Formula & Symmetry & Functional & Result \\
\hline
Ca2Ag3Ga4Sn & P-4m2 & r²SCAN & occupation n_4d per Ag atom 9.7; occupied Ag 4d band centre relative to E_F -5.39 eV; occupation n_4s per Ga atom 1.4; occupied Ga 4s band centre relative to E_F -6.23 eV; occupation n_4p per Ga atom 2.6; occupied Ga 4p band centre relative to E_F -2.74 eV \\
SrBi2O(BO3)2 & P63/m & r2SCAN+rVV10 & occupation n_2p per O atom 5.0; mean energy of the filled oxygen 2p states measured from the valence band edge -2.87 eV \\
PbEuTe2 & P4/mmm & r2SCAN+rVV10 & occupation n_6s per Pb atom 1.9; mean energy of the filled lead 6s states measured from the valence band edge -8.53 eV; occupation n_6p per Pb atom 1.8; occupation n_5d per Eu atom 1.4; occupation n_4f per Eu atom 6.9; mean energy of the filled europium 4f states measured from the valence band edge -0.14 eV \\
C2H2F3KO4S & P21/c & r2SCAN+rVV10 & occupation n_3p per K atom 6.0; mean energy of the filled potassium 3p states measured from the valence band edge -10.58 eV; occupation n_1s per H atom 0.7; mean energy of the filled hydrogen 1s states measured from the valence band edge -4.88 eV; occupation n_2p per C atom 2.1; mean energy of the filled carbon 2p states measured from the valence band edge -6.04 eV \\
Cu2ZnO4 & Fd-3m & r²SCAN & occupation n_3d per Cu atom 8.9; mean energy of the filled copper 3d states measured from the valence band edge -3.65 eV; occupation n_3d per Zn atom 9.9; mean energy of the filled zinc 3d states measured from the valence band edge -4.96 eV; occupation n_2p per O atom 5.1; mean energy of the filled oxygen 2p states measured from the valence band edge -3.36 eV \\
HgCdRe2O8 & C2/m & r2SCAN+rVV10 & occupation n_2p per O atom 4.7; mean energy of the filled oxygen 2p states measured from the valence band edge -3.31 eV \\
Bi2NiRhO6 & P21/c & r2SCAN+U & occupation n_4d per Rh atom 7.1; occupied Rh 4d band centre relative to E_F -3.04 eV; occupation n_2p per O atom 5.0; occupied O 2p band centre relative to E_F -3.79 eV \\
La2MgAu4Ge3 & P-4m2 & r²SCAN & occupation n_4s per Ge atom 1.5; occupied Ge 4s band centre relative to E_F -8.83 eV; occupation n_4p per Ge atom 3.2; occupied Ge 4p band centre relative to E_F -3.24 eV \\
Ba2EuV2O8 & R-3m & r²SCAN & occupation n_3d per V atom 3.0; mean energy of the filled vanadium 3d states measured from the valence band edge -6.44 eV; occupation n_2p per O atom 4.9; mean energy of the filled oxygen 2p states measured from the valence band edge -5.41 eV \\
C2H3InO5 & I-42d & r2SCAN+rVV10 & occupation n_2p per C atom 2.0; mean energy of the filled carbon 2p states measured from the valence band edge -5.63 eV; occupation n_2p per O atom 4.7; mean energy of the filled oxygen 2p states measured from the valence band edge -2.81 eV \\
Sc5CoCu4 & P4/mmm & r²SCAN & occupation n_3d per Sc atom 2.0; occupied Sc 3d band centre relative to E_F -1.88 eV; occupation n_3d per Co atom 7.9; occupied Co 3d band centre relative to E_F -1.92 eV; occupation n_3d per Cu atom 9.7; occupied Cu 3d band centre relative to E_F -3.37 eV \\
Sc3As2Se & Immm & r²SCAN & occupation n_3d per Sc atom 1.8; occupied Sc 3d band centre relative to E_F -3.27 eV; occupation n_4s per As atom 1.6; occupied As 4s band centre relative to E_F -11.49 eV; occupation n_4p per As atom 4.1; occupied As 4p band centre relative to E_F -3.34 eV \\